Calculated properties

formula; symmetry; case; theory; remark; result
amorphous In-Zn oxide (In:Zn = 1:2); -; "Zn atom (bonded to 4 O; 3.21 Å from the defect) at an O vacancy (charge +2; the missing O was bonded to 3 Zn; nearest metals Zn at 2.1 Å, Zn at 2.2 Å, Zn at 2.8 Å, Zn at 2.8 Å and Zn at 3.2 Å)"; r²SCAN; "not checked against measurements; a learned potential made the glass; without the cell's charged background, about 0.2 eV higher per unit of positive charge; with the core hole its sign may differ"; "initial-state Zn 1s binding-energy shift (relative to its element's mean in the defect-free film) 0.27 eV; initial-state Zn 1s binding-energy shift (relative to the same atom without the defect) -0.03 eV"
bare Pd(111); -; ordered monolayer of the amine C12H27N (R-NH2 → RNH2*, R = dodecyl), 5.09 molecules per nm², 1 per cell; rev-vdW-DF2; r2SCAN+rVV10's magnetism here may be an artefact; "number of gauche bonds in the tails 0 per cell; mean number of bonds to the surface 1 per molecule; bond length from the molecule's N to the surface's Pd 2.20 Å"
Cl-covered GaN(0001) having three Cl atoms for each four uppermost Ga; -; reaction Ga* + Cl* + Htfac(g) → Ga(tfac)* + HCl(g) (tfac = trifluoroacetylacetonate) at a top Ga atom (originally bonded to 3 N and 2 Cl), 1.05 nm² slab cell; rev-vdW-DF2//r²SCAN+rVV10; "not checked against measurements; the polar slab has an unscreened field"; reaction energy of the ligand's uptake 0.36 eV
amorphous ternary oxide containing gallium and zinc in a mole ratio of 1 to 2; -; "O atom (bonded to 2 Ga and 1 Zn; 3.29 Å from the defect) at interstitial H (charge +1; as a hydroxyl; nearest metals Ga at 2.5 Å, Zn at 2.5 Å, Zn at 2.8 Å, Ga at 3.0 Å and Zn at 3.3 Å)"; HSE06 on r²SCAN geometries; "such values missed their lab check; a learned potential made the glass; includes a lasting rearrangement of the glass"; quadrupole coupling C_Q of ¹⁷O 5.20 MHz
monoclinic HfO2(001) surface after amination, with 3.8 bridging NH2 per nm² and 3.8 bridging OH per nm²; -; "band of the twist of NH2 bonded to two Hf (mixed with the wag of NH2 bonded to two Hf; one mode per cell) at the reacting site before the step N-H* + SiMe3(NMe2) → N-SiMe3* + HNMe2, 1.1 nm² per periodic cell"; rev-vdW-DF2; "such values missed their lab check in r2SCAN+rVV10; less sure, as it couples to atoms that were held"; harmonic wavenumber 668 cm-1
wurtzite AlN with In on 4.17% of the cation sites and Lu on 4.17% of the cation sites; -; stress-free, one quasi-random Al44In2Lu2N48 cell, uniform polarization reversal through the layered hexagonal structure; r²SCAN+rVV10; not checked against measurements; "switching barrier 234.5 meV per formula unit; energy of the reversed state relative to the start, with the dopants left in place 2.1 meV per formula unit; spontaneous polarization (half the charge switched along c) 130.5 μC/cm²"
single nickel adatom at an A-type step, with its square microfacet, on Re(0001); -; -; RPBE; -; energy at the step's foot relative to the terrace -0.820 eV
interstitial H near the pseudomorphic Al0.5Ga0.5N/GaN(0001) interface; -; 6.3 Å into the Al0.5Ga0.5N from interface 1, the Ga face, (0001), of GaN against Al0.5Ga0.5N, bonded to 1 Ga + 1 N at charge +1, bonded to 2 Al + 1 Ga at charge -1, Fermi level at the VBM of GaN, against H2 molecules; HISS; "one site in one model; its depth differs with its charge; not checked against measurements"; formation energy (charge -1) 5.37 eV
silicon (space group Fd-3m) substitutionally doped with beryllium to 3.9×10²⁰ atoms/cm³ (0.781 atomic percent); -; periodic dopants in the neutral charge state, lattice vectors of the r2SCAN-relaxed undoped host, spin-orbit effects omitted; LAK on r²SCAN geometries; "the same calculation in HSE06 missed its lab check; the mass is rough, as the band is strongly mixed"; "optical effective mass of the holes 0.422 m_e; unscreened plasma energy 1.59 eV"
Mg occupying a Ni site at the coincidence-site-lattice Σ5 (310)[001] symmetric tilt boundary in fluorite NiSi2; -; Γ = 1/0.92 atoms/nm²; PBEsol; "not checked against measurements; may depend strongly on the coverage; the fracture surfaces are metastable; the cut leaves faces that lie above the crystal's plain ones"; Rice-Wang change in the work of separation per solute atom (negative if embrittling) (solute left where the cleavage finds it) -0.95 eV
H interstitial in an amorphous In-Sn mixed oxide (In:Sn = 1:1 by moles of metal); -; -; HSE06 (relaxed in HSE06); "a learned potential made the glass; not checked against measurements; some of its traps are shallow in r2SCAN, and may ionise in a larger cell"; standard deviation over sites of the energy as a hydroxyl beside two trapped electrons less that as a hydride (charge -1) 0.55 eV
reaction 3 MoH2Cp2(g) + 2 Si2Cl6(g) + 12 H2(g) → Mo3Si(s) + 3 SiCl4(g) + 15 C2H4(g); -; -; CCSD(T) with measured sublimation enthalpies and rev-vdW-DF2's formation energy of the solid; -; reaction enthalpy at 298 K -2.35 eV
perovskite BaZrO3 supercell of 8 formula units with 1 Zr replaced by Sc and another 1 by Nb; -; space group C2/m, lowest-energy configuration sampled, fully relaxed at zero pressure; r²SCAN+rVV10; "not checked against measurements; its symmetry isn't settled"; "share of O in the valence band edge 0.99; share of Nb in the conduction band edge 0.51; share of Zr in the conduction band edge 0.37; share of O in the conduction band edge 0.09"
CoSi; P213; interstitial S, another low site, S next to 3 Co and 2 Si, host Co displaced off the lattice sites, 0.85 Å from the nearest ideal Co site; PBEsol on rescaled r²SCAN geometries; "not checked against measurements; the small cell strains the interstitial, raising its energy"; "relative energy (above r2SCAN's most stable site, which has S next to 3 Co and 2 Si, host Si displaced off the lattice sites; without zero-point energy) 0.21 eV"
missing Si atom close to the Si4O5N2/Si(001) heterointerface; -; in Si, 2.1 Å from interface 1, site coordinated by 4 Si, E_F at the Si VBM, chemical potential referenced to Si; HSE06; "one site in one model; a nearby site is lower; a lower state of another sort isn't counted; a broken-symmetry spin state; not checked against measurements"; formation energy (charge 0) 3.75 eV
model 2 of the a-HfO2/a-SiO2 interface with a nearby O vacancy and added H; -; 1.0 Å into the a-HfO2 from interface 1; HISS; "one site in one model; a lower structure may be missing; the passivant doesn't stay bonded at the defect; a nearby site is lower; a lower state of another sort isn't counted; its depth differs with its charge; not checked against measurements"; "binding energy (positive if bound) relative to a free H atom (Fermi level at the VBM of amorphous HfO2) 6.22 eV; binding energy (positive if bound) relative to a free H atom (Fermi level at mid-gap of amorphous HfO2) 3.04 eV"